Q: What does transition-state theory on optB88-vdW//r2SCAN+rVV10 give for the reaction [C6H5N]H* + Hf(NMe2)4 → [C6H5N]Hf(NMe2)3* + HNMe2 (Hf(NMe2)4 = tetrakis(dimethylamido)hafnium) at a full inhibitor layer of aniline (bound by aniline → C6H6N* + H*; 1.7 per nm²), less one molecule per cell, on bare noncrystalline HfO₂ (in-plane cell area 1.19 nm², pressure of the gas 10 Pa) (remark: not checked against measurements; one patch of a glass that a learned potential made; the reference layer relaxed to a lower form; with estimated vibrations)?
A: The log10 of the rate constant from the adsorbed state in s⁻¹ at 250 °C is 1.5.

Q: What does transition-state theory on HSE06-D3(BJ)//r2SCAN+rVV10 give for the reaction Ru(tmm)(CO)3 → Ru(tmm)(CO)2* + CO (Ru(tmm)(CO)3 = tricarbonyl(trimethylenemethane)ruthenium) at a full inhibitor layer of 1,3-diisopropylimidazol-2-ylidene (bound by IiPr + H* → C9H17N2*; 0.7 per nm²) on methylated amorphous SiO₂ with 2.8 Si-CH₃/nm² and 1.4 OH/nm² (model of SiOCH) (in-plane cell area 1.45 nm², pressure of the gas 10 Pa) (remark: not checked against measurements; from a constrained structure, not a true saddle; one patch of a glass that a learned potential made; the slab may have a lower form; with estimated vibrations)?
A: The log10 of the rate constant from the adsorbed state in s⁻¹ at 250 °C is -13.9.

Task: estimate the transition-state theory on rev-vdW-DF2//r2SCAN+rVV10 result for the reaction Ru(tmm)(CO)3 → C7H5O3Ru* + H* (by C-H scission; Ru(tmm)(CO)3 = tricarbonyl(trimethylenemethane)ruthenium) at a full inhibitor layer of FC6H4NH2 (bound by FC6H4NH2 → C6H5NF* + ½ H2; 2.5 per nm²) on bare Ru(0001) surface (in-plane cell area 1.57 nm², pressure of the gas 10 Pa) (remark: not checked against measurements; from a constrained structure, not a true saddle; the top may be a constrained point on the way into the layer; with estimated vibrations).
Answer: log10 of the rate constant from the adsorbed state in s⁻¹ at 250 °C -2.0, log10(k_rev/s⁻¹) at 250 °C 6.3 and log10 of the reaction probability at 250 °C -15.3

Task: estimate the transition-state theory on rev-vdW-DF2//r2SCAN+rVV10 result for the reaction Hf(MeCp)2Me2 → Hf(MeCp)2Me* + Me* (Hf(MeCp)2Me2 = dimethylbis(methylcyclopentadienyl)hafnium) at a full inhibitor layer of aniline (bound by aniline → C6H6N* + ½ H2; 5.4 per nm²) on bare Cu(111) surface (in-plane cell area 1.48 nm², pressure of the gas 10 Pa) (remark: not checked against measurements; a higher saddle may lie on the way; a surface atom is drawn up, over an unknown barrier; from a constrained structure, not a true saddle; with estimated vibrations).
Answer: log10 of the rate constant from the adsorbed state in s⁻¹ at 250 °C -15.0

Task: estimate the transition-state theory on HSE06-D3(BJ)//r2SCAN+rVV10 result for the reaction O-[C3H9Si]* + HfCl4 → O-HfCl3* + [C3H9Si]Cl at a full inhibitor layer of (dimethylamino)trimethylsilane (bound by SiMe3(NMe2) + H* → SiC3H9* + C2H7N; 2.8 per nm²), less one molecule per cell, on hydroxylated wz-ZnO(0001) slab with a bridging OH surface density of 5.6 nm⁻² (in-plane cell area 1.44 nm², pressure of the gas 10 Pa) (remark: not checked against measurements; an unconfirmed saddle; the polar slab has an unscreened field; with estimated vibrations).
Answer: log10 of the rate constant from the adsorbed state in s⁻¹ at 250 °C -11.4

Q: What does transition-state theory on rev-vdW-DF2//r2SCAN+rVV10 give for the reaction [C6H6N]* + Cu(dmap)2 → dmap* + [C6H6N]Cu(dmap) (Cu(dmap)2 = bis(1-dimethylamino-2-propoxo)copper) at a full inhibitor layer of aniline (bound by aniline → C6H6N* + ½ H2; 4.5 per nm²) on clean TiN(100) surface (in-plane cell area 1.78 nm², pressure of the gas 10 Pa) (remark: not checked against measurements; from a constrained structure, not a true saddle; its electronic state is in doubt; with estimated vibrations)?
A: The log10 of the rate constant from the adsorbed state in s⁻¹ at 250 °C is -41.2.

Task: estimate the transition-state theory on rev-vdW-DF2//r2SCAN+rVV10 result for the reaction [C5H4N]* + MoO2Cl2 → Cl* + [C5H4N]MoO2Cl* at a full inhibitor layer of pyridine (bound by pyridine → C5H4N* + ½ H2; 4.6 per nm²) on bare Mo(110) surface (in-plane cell area 1.54 nm², pressure of the gas 10 Pa) (remark: not checked against measurements; from a constrained structure, not a true saddle; the adsorbed precursor is ionized, so this holds only at about one per cell; with estimated vibrations).
Answer: log10 of the rate constant from the adsorbed state in s⁻¹ at 400 °C 1.6

Q: What does transition-state theory on rev-vdW-DF2//r2SCAN+rVV10 give for the reaction Si-H* + Ru(dmbd)(CO)3 → Si-Ru(CO)3(dmbd·H)* (Ru(dmbd)(CO)3 = tricarbonyl(2,3-dimethylbutadiene)ruthenium) on NH₂/H-terminated Si(100)-(2×1) (one of each per dimer, all NH₂ on the same side of the dimer row) (in-plane cell area 1.18 nm², pressure of the gas 10 Pa) (remark: this method missed its lab check on sticking probabilities; the saddle may be that of another motion; with estimated vibrations)?
A: The log10 of the rate constant from the adsorbed state in s⁻¹ at 250 °C is -2.9.

Q: What does transition-state theory on optB88-vdW//r2SCAN+rVV10 give for the reaction HfCl4 → HfCl4* (between the inhibitors) at a full inhibitor layer of 3-hexyne (bound by hexyne + H* → C6H11*; 2.8 per nm²) on Cu₂O(100) with 5.6 bridging OH per 100 Å² (model for the native oxide on copper) (in-plane cell area 1.43 nm², pressure of the gas 10 Pa) (remark: not checked against measurements; a lower path may exist; from a constrained structure, not a true saddle; the top may be a constrained point on the way into the layer; with estimated vibrations)?
A: The log10 of the rate constant from the adsorbed state in s⁻¹ at 250 °C is 2.7.

Task: estimate the transition-state theory on optB88-vdW//r2SCAN+rVV10 result for the reaction Zr(NMe2)4 → Zr(NMe2)4* (between the inhibitors; Zr(NMe2)4 = tetrakis(dimethylamido)zirconium) at a full inhibitor layer of butanethiol (bound by BuSH + OH* → C4H9S* + H2O; 3.0 per nm²), less one molecule per cell, on monoclinic ZrO₂(-111), hydroxylated (4.5 bridging OH per nm²) (in-plane cell area 1.33 nm², pressure of the gas 10 Pa) (remark: not checked against measurements; a lower path may exist; from a constrained structure, not a true saddle; the top may be a constrained point on the way into the layer; with estimated vibrations).
Answer: log10 of the rate constant from the adsorbed state in s⁻¹ at 250 °C 7.0

Q: What does transition-state theory on rev-vdW-DF2//r2SCAN+rVV10 give for the reaction Si-H* + SiCl4 → Si-Cl* + SiHCl3 on Si₀.₅Ge₀.₅(100)(2×1) at 1 ML H coverage (one H on each dimer atom) (in-plane cell area 1.22 nm², pressure of the gas 10 Pa) (remark: this method missed its lab check on sticking probabilities; one random arrangement of the alloy; with estimated vibrations)?
A: The log10 of the rate constant from the adsorbed state in s⁻¹ at 250 °C is -2.0.

Task: estimate the transition-state theory on HSE06-D3(BJ)//r2SCAN+rVV10 result for the reaction O-H* + MoCl5 → O-MoCl4* + HCl at a full inhibitor layer of pinacolborane (bound by HBpin + H* → BC6H12O2* + H2; 2.7 per nm²), less one molecule per cell, on non-crystalline Al₂O₃ with 7.2 surface OH groups per square nanometer (in-plane cell area 1.11 nm², pressure of the gas 10 Pa) (remark: not checked against measurements; one patch of a glass that a learned potential made; the slab has a lower form; with estimated vibrations).
Answer: log10 of the rate constant from the adsorbed state in s⁻¹ at 400 °C 5.3

Task: estimate the transition-state theory on HSE06-D3(BJ)//r2SCAN+rVV10 result for the reaction O-H* + Ru(EtCp)2 → O-Ru(EtCp)* + EtCpH (Ru(EtCp)2 = bis(ethylcyclopentadienyl)ruthenium) at a full inhibitor layer of ethanol (bound by EtOH + OH* → C2H5O* + H2O; 3.4 per nm²), less one molecule per cell, on amorphous MoO3 with 4.1 OH per nm² (a model of molybdenum's native oxide) (1.46 nm² cell, gas at 10 Pa) (remark: not checked against measurements; from a constrained structure, not a true saddle; one patch of a glass that a learned potential made; the adsorbed precursor is ionized, so this holds only at about one per cell; with estimated vibrations).
Answer: log10 of the rate constant from the adsorbed state in s⁻¹ at 250 °C -7.5

Q: What does transition-state theory on ωB97M-V//r2SCAN+rVV10 give for the reaction [C9H21NO3Si]H* + Hf(NMe2)4 → [C9H21NO3Si]Hf(NMe2)3* + HNMe2 (Hf(NMe2)4 = tetrakis(dimethylamido)hafnium) at a full inhibitor layer of (3-aminopropyl)triethoxysilane (bound by APTES → SiC9H22NO3* + H*; 1.7 per nm²), less one molecule per cell, on a-Si₃N₄ with 4.3 NH₂/nm² and 4.3 NH/nm² (in-plane cell area 1.16 nm², pressure of the gas 10 Pa) (remark: not checked against measurements; its edge-sharing tetrahedra may be unusually reactive; one patch of a glass that a learned potential made; the slab has a lower form; with estimated vibrations)?
A: The log10 of the rate constant from the adsorbed state in s⁻¹ at 250 °C is -4.1.

Task: estimate the transition-state theory on rev-vdW-DF2//r2SCAN+rVV10 result for the reaction [C6H6N]* + Ru(tmm)(CO)3 → [C6H6N]Ru(tmm)(CO)2* + CO (Ru(tmm)(CO)3 = tricarbonyl(trimethylenemethane)ruthenium) at a full inhibitor layer of aniline (bound by aniline + OH* → C6H6N* + H2O; 3.6 per nm²), less one molecule per cell, on wurtzite CoO(0001) with 5.7 bridging OH per nm² (a model of cobalt's native oxide) (1.40 nm² cell, gas at 10 Pa) (remark: not checked against measurements; a higher saddle may lie on the way; from a constrained structure, not a true saddle; the constraint may raise the top; this method nearly closes the oxide's gap; with estimated vibrations).
Answer: log10 of the rate constant from the adsorbed state in s⁻¹ at 250 °C -23.8

Task: estimate the transition-state theory on optB88-vdW//r2SCAN+rVV10 result for the reaction [Cl]* + Hf(NMe2)4 → NMe2* + [Cl]Hf(NMe2)3 (Hf(NMe2)4 = tetrakis(dimethylamido)hafnium) at a full inhibitor layer of dichlorodimethylsilane (bound by SiMe2Cl2 → SiC2H6* + 2 Cl*; 2.0 per nm²) on bare W(110) surface (in-plane cell area 1.48 nm², pressure of the gas 10 Pa) (remark: not checked against measurements; from a constrained structure, not a true saddle; with estimated vibrations).
Answer: log10 of the rate constant from the adsorbed state in s⁻¹ at 250 °C 1.3

Task: estimate the transition-state theory on optB88-vdW//r2SCAN+rVV10 result for the reaction O-[C3H9Si]* + MoCl5 → O-MoCl4* + [C3H9Si]Cl at a full inhibitor layer of (dimethylamino)trimethylsilane (bound by SiMe3(NMe2) + H* → SiC3H9* + C2H7N; 2.3 per nm²), less one molecule per cell, on hydroxylated rutile SnO2(110), with 4.7 terminal OH and 4.7 bridging OH per nm² (1.29 nm² cell, gas at 10 Pa) (remark: not checked against measurements; a higher saddle may lie on the way; an unconfirmed saddle; sensitive to the slab's thickness; with estimated vibrations).
Answer: log10 of the rate constant from the adsorbed state in s⁻¹ at 400 °C -15.0

Task: estimate the transition-state theory on rev-vdW-DF2//r2SCAN+rVV10 result for the reaction [C5H7O2]* + Hf(NMe2)4 → NMe2* + [C5H7O2]Hf(NMe2)3* (Hf(NMe2)4 = tetrakis(dimethylamido)hafnium) at a full inhibitor layer of acetylacetone (enol) (bound by Hacac → C5H7O2* + H*; 2.6 per nm²) on bare C54 TiSi₂(001) surface (in-plane cell area 1.57 nm², pressure of the gas 10 Pa) (remark: not checked against measurements; from a constrained structure, not a true saddle; the slab has a lower form; with estimated vibrations).
Answer: log10 of the rate constant from the adsorbed state in s⁻¹ at 250 °C -10.5

Task: estimate the transition-state theory on rev-vdW-DF2//r2SCAN+rVV10 result for the reaction MoCl5 → MoCl4* + Cl* at a full inhibitor layer of 3-hexyne (bound by hexyne + H* → C6H11*; 2.7 per nm²), less one molecule per cell, on amorphous WO₃ with 4.1 × 10¹⁴ OH/cm² (model of W native oxide) (in-plane cell area 1.46 nm², pressure of the gas 10 Pa) (remark: not checked against measurements; one patch of a glass that a learned potential made; with estimated vibrations).
Answer: log10 of the rate constant from the adsorbed state in s⁻¹ at 400 °C 6.8